Calculated properties

Calculations on ordered Mg₀.₇₅Hg₀.₂₅F₂ (C2/m) with DFT-PBEsol yield a ⟨d⟩ from the Hg site to its 6 NNs of 2.283 angstrom.
Calculations on W4GeSi7 (Pm) (+1.6% biaxial strain in the (001) plane) with MACE-MPA-0 (machine-learned potential) yield a volume of 14.0 Å^3/atom.
Calculations on PtNiCu6 (P4/mmm) (+4.5% biaxial strain in the (001) plane, other dimensions held) with DFT-PBE yield an electronic density of states near the Fermi level (within about 0.2 eV) of 0.530 states/eV per atom and a mean in-plane stress σ_∥ (positive = tensile) of 11.68 GPa.
With DFT (LDA), we obtain for ordered Nb₀.₅Ta₀.₅Si₂ (Pmma) an electronic density of states near the Fermi level (within about 0.4 eV) of 0.389 states/eV per atom.